Calculated properties

DD-PBE0 on r2SCAN geometries predicts that Mn dissolved interstitially in a-SiCN:H with 39% H (+2 charge state, Fermi level at the middle of the gap, averaged over supercells using the most stable site in each) (remark: not checked against measurements; the glass is a bond-switching model; the glass settled further in some cells) has a formation energy with μ_Mn set to the energy of an isolated Mn atom of -0.30 eV. r2SCAN meta-GGA predicts that an H atom (neighbours Ga at 1.63 Å (which has 3 O), Zn at 1.87 Å (3 O); nearest O at 2.77 and 2.81 Å) at an O vacancy holding one H (charge 0; as H on metal; the missing O was bonded to 2 Ga and 1 Zn; nearest metals Zn at 1.7 Å, Ga at 1.8 Å, Ga at 2.2 Å, Zn at 3.8 Å and Zn at 3.8 Å) in non-crystalline Ga-Zn oxide of metal composition Ga:Zn = 2:1 (remark: not checked against measurements; a learned potential made the glass; the structure isn't a minimum in HSE06; it may ionize in a larger cell; this form is never the stable one in HSE06) has a ¹H isotropic hyperfine coupling constant of 33.9 MHz, a weakest principal hyperfine coupling to the hydrogen-1 nucleus of 30.6 MHz, an intermediate-magnitude principal value of the ¹H hyperfine tensor of 31.6 MHz and an A_max(¹H) (hyperfine principal value of largest magnitude) of 39.6 MHz. optB88-vdW//rev-vdW-DF2 predicts that the reaction HCOOH* → HCO* + OH* on Mo(110) precovered with 2.3 (EtCp) per nm² (surface cell area 1.75 nm²) (remark: the same calculation in rev-vdW-DF2 missed its lab check on clean surfaces' barriers; the clean surface's cell may differ in width) has a ΔETS relative to the clean surface (gas-phase reference for both) of 0.36 eV. HSE06 hybrid DFT predicts that a missing O atom near the interface of noncrystalline Al₂O₃ with the β-Ga₂O₃(-201) surface (interface 1, depth 1.4 Å into a-Al₂O₃, 3 aluminum neighbors) (remark: one site in one model; this method missed its lab check) has a one third of the trace of the 27Al hyperfine tensor A, atom with the most spin, charge state +1 of 472.4 MHz. PBE0-D3(BJ)/SMD//B3LYP-D4 predicts that the aqueous cleavage of the Si-Ge bond of Si(OH)3-Ge(SiH3)3 (a cluster model of SiGe) by F⁻ (3 further explicit waters, etchant at 1 mol/L, associative path) (remark: this method missed its lab check; the change with temperature is unreliable; ωB97M-V's barriers for Ge and SiGe are far above those from measured etch rates) has a base-10 logarithm of the per-bond Eyring rate in s⁻¹ at 80 °C and an etchant concentration of 1 mol L⁻¹ of 4.7. r2SCAN+rVV10 gives the band of the antisymmetric Sn-N stretch of N bonded to two C and Sn (mixed with the skeletal bend at N bonded to two C and Sn; 2 modes per cell) at the reacting site after the step O-SiMe3* + Sn(NMe2)4 → O-Sn(NMe2)3* + SiMe3(NMe2) (earlier: SiMe3(NMe2) binds at O-H and loses NMe2 as HNMe2) on α-cristobalite SiO2(101) with 4.9 single silanols per nm² (1.6 nm² cell) (remark: such values missed their lab check in r2SCAN+rVV10; the product may have lower forms) a ν̃_harm of the band's lowest-wavenumber component of 524 cm-1, a highest harmonic frequency in the band of 534 cm-1, a harmonic wavenumber ν̃ probed by a surface-normal electric field of 533 cm-1 and an ω_harm (E ∥ surface) of 528 cm-1. HSE06 on r2SCAN geometries gives an O atom (bonded to 3 Ga at 1.85 to 1.98 Å) in non-crystalline In-Ga oxide of metal composition In:Ga = 1:5 (pristine structure from quench run 7) (remark: such values missed their lab check; a learned potential made the glass) an oxygen-17 quadrupolar coupling C_Q of 5.48 MHz. r2SCAN+rVV10 predicts that a tetragonal PbZr₀.₅Ti₀.₅O₃(001) thin film (space group P4mm) with iridium (001) top and bottom electrodes shorted together (17 cation planes thick, ending in (Zr,Ti)O2, ordered alloy, fcc Ir strained to fit the film, abrupt single-domain model, planes counted from the interface that the polarization points away from) (remark: not checked against measurements) has a PDOS of cation plane 7 at the Fermi level of 1.1e-06 per eV per cation, a PDOS of cation plane 8 at the Fermi level of 2.2e-06 per eV per cation, a PDOS of cation plane 9 at the Fermi level of 9.8e-07 per eV per cation, a PDOS of cation plane 10 at the Fermi level of 1.3e-05 per eV per cation, a PDOS of cation plane 11 at the Fermi level of 2.5e-05 per eV per cation and a PDOS of cation plane 12 at the Fermi level of 0.00013 per eV per cation. HSE06 hybrid DFT predicts that a Si dangling bond backed by two Si and one Ge near the SiO₂/Si₀.₅Ge₀.₅(001) interface, with the Si₀.₅Ge₀.₅ strained to Si (0.8 Å into the Si0.5Ge0.5 from interface 2, total charge 0, reaction: Si-H + H′2 → Si-H′ + HH′) (remark: one path at one site in one model; this method missed its lab check) has an E(initial) w.r.t. isolated passivated site (q = 0) + gas-phase H₂ of 0.33 eV, an E(TS) w.r.t. isolated passivated site (q = 0) + gas-phase H₂ of 2.70 eV and an energy of the final configuration relative to an isolated uncharged passivated centre and one H₂ molecule in vacuum of 0.69 eV. rev-vdW-DF2//r2SCAN+rVV10 gives the etch step COF2(g) → COF (on 1 Ge) + F (on 1 Ge) (COF2 breaking its C-F bond) on Ge(100) (clean, p(2×2), buckled dimers) (1.28 nm² surface cell) (remark: not checked against measurements; the adsorbed state is a chemically bound adduct; the path starts from an adduct) an E_ads of the reactant (negative if bound) of -0.44 eV. DFT (PBEsol) gives Pd migration by the interstitial mechanism in wurtzite ZnO in P63mc (path: the lowest for long-range travel within one plane, charge +1) (remark: a rival form or path lies close; the supercell may bias an open shell's anisotropy; not checked against measurements) a lowest eigenvalue of the saddle-point elastic dipole tensor relative to the orientation-averaged ground state (positive for lattice expansion) of -2.4 eV, a ΔP2 (ΔP1 ≤ ΔP2 ≤ ΔP3), principal values of the saddle-point elastic dipole minus the orientation-averaged ground-state dipole, positive = expansive of -2.3 eV and a largest eigenvalue of ΔPij = Pij(saddle) − ⟨Pij(ground state)⟩ averaged over orientations (positive for lattice expansion) of 5.1 eV. PBEsol + Kubo-Greenwood gives amorphous Co50Ta50 (melt-quenched, begun with parallel moments, atoms at rest, two spin channels in parallel) (remark: this method missed its lab check on glasses; spin mixing could raise it; a learned potential made the glass) a residual resistivity ρ0 of 143 uOhm cm. DFT (PBEsol) predicts that the band of the C-H stretch of CH3 bonded to N (the higher in wavenumber of 2 such; 2 modes per cell) at the reacting site after the step SiMe2(NMe2)2 → SiMe2(NMe2)* + NMe2* on bare (0001) surface of α-Al₂O₃ (cell area 1.4 nm²) (remark: not checked against measurements; other bonds also changed, which the equation doesn't show; the product may have lower forms) has an IR intensity per cell with the field normal to the surface of 6.0 km/mol. r2SCAN+rVV10//rev-vdW-DF2 gives the elementary step HCN* → CH* + N* on the Si termination of NbSi₂(10-12) at 3.9 nm⁻² Cl precoverage (surface cell area 1.53 nm²) (remark: the same calculation in rev-vdW-DF2 missed its lab check on clean surfaces' barriers; the barrier may be far too high, as the path may not begin at the reactant's lowest pose) an Ea from the adsorbed reactant of 1.24 eV, a reverse reaction barrier with respect to separately adsorbed products of 2.51 eV and a ΔETS relative to the clean surface (gas-phase reference for both) of 0.26 eV. RPBE//rev-vdW-DF2 predicts that the reaction CoCp(CO)2* → Co(cyclo[CCHCHCHCH])(CO)2* + H* on Co/Si-terminated CoSi(100) precovered with 2.6 N(CH3)2 per nm² (1.56 nm² cell) has a transition-state energy relative to the gas-phase reactant of 0.72 eV and a ΔETS relative to the clean surface (gas-phase reference for both) of 1.17 eV. HSE06 hybrid DFT gives Ti substituting for Hf paired with P substituting for Si in hafnium silicate in I4₁/amd, no. 141 (charge -2, spin 1/2, about C1 symmetry, nucleus: O with 1 Si at 1.62 Å, 1 Ti at 2.11 Å and 1 Hf at 2.21 Å, 2.11 Å from the atom with the most spin) (remark: the sign means little, as η is near 1) a ¹⁷O CQ of 2.78 MHz and an electric field gradient asymmetry parameter of 0.94. a mean-field microkinetic model on r2SCAN+rVV10//rev-vdW-DF2 (worse than guessing on published processes) predicts that thermal ALD of Pt from CpPtMe3 and N₂O (precursor first) on Pt(111) (doses: 10 Pa for 2 s then 100 Pa for 10 s, with 5 s purges) (remark: this model missed its lab check; the precursor already loosens a ligand as it lands; the model has no sink for the precursor's carbon, so any that stays limits growth; self-limited growth, with solid C favoured) has a net Pt gain per ALD cycle at a substrate temperature of 300 °C of 0.15 atoms/nm² and a net Pt gain per ALD cycle at a substrate temperature of 400 °C of 2.1 atoms/nm². RPBE//rev-vdW-DF2 predicts that the reaction Cu(dmap)* → Cu(CH3N(CH2)CH2CH(CH3)O)* + H* on Al/Cu-terminated θ-CuAl2(101) (dmap: 1-dimethylamino-2-propoxide) has an Ea from the adsorbed reactant of 1.73 eV. DFT (PBEsol) predicts that the C_Si substitution at the CSL Σ5 (310)[001] symmetric tilt boundary in CaF2-structured NiSi₂ (solute coverage of one atom per 0.92 nm²) (remark: not checked against measurements) has a segregation energy from its most stable form, off the lattice sites beside an empty Si site, in bulk NiSi2 (negative if bound) (most stable site) of -2.24 eV. HSE06-D3//r2SCAN+rVV10 predicts that Si(OEt)4 adsorbed on amorphous HfO2 with 6.7 F per nm² (molecularly adsorbed at 0.84 per nm²) (remark: not checked against measurements; one small patch, and a learned potential made the glass; the surface is metastable, as it has a lower form) has an electronic adsorption energy ΔE_ads, exothermic negative of -2.40 eV. ωB97X-D3(BJ) gives the encounter complex in the gas-phase protolytic reaction of Ti(OH)₂Cl₂ with H₂O yielding Ti(OH)₃Cl and HCl (spin-zero state) a r_Ti–Cl (bond cleaved in the reaction) of 2.25 Å, a bond order (Mayer) of the Ti–Cl bond broken on going from reactants to products of 0.95, a r_H–O (bond cleaved in the reaction) of 0.97 Å, a bond order (Mayer) of the H–O bond broken on going from reactants to products of 0.96, a Ti-O internuclear distance for the bond formed in going from reactants to products of 2.38 Å and a Mayer bond index of the Ti-O bond that the reaction creates of 0.29. rev-vdW-DF2//r2SCAN+rVV10 gives the etch step *NH + HF(g) → F (held as an anion, near the surface but with no covalent bond to it) + *NH-H (HF splitting its H-F bond) on GaN(10-10), with one NH2 on each top Ga and one H on each top N (0.99 nm² cell) (remark: not checked against measurements) an E_ads of the reactant (negative if bound) of -0.57 eV. HSE06 hybrid DFT gives interstitial Co in silicon (charge 0, spin 1/2, about D3d symmetry, nucleus: Si with 4 Si at 2.36 Å, 5.88 Å from the atom with the most spin, mean of 2 alike) (remark: not HSE06's ground state; the isotropic part lacks core polarization) an eigenvalue of A(²⁹Si) closest to zero of -0.90 MHz, a ²⁹Si principal hyperfine coupling constant (intermediate in magnitude) of -0.90 MHz and a ²⁹Si A-tensor eigenvalue of greatest magnitude of -1.99 MHz. HISS gives a Ga dangling bond (backed by three N) with Si in place of the Ga near the interface of SiO2 on GaN(1-100) (located in GaN, interface 1 at a distance of 0.6 Å) (remark: one site in one model; a hybrid's energy for a metal is a doubtful reference; not checked against measurements) a passivation reaction energy (negative if exothermic) exchanging atoms with Si and α-Ga (Fermi level at mid-gap of GaN) of -0.01 eV.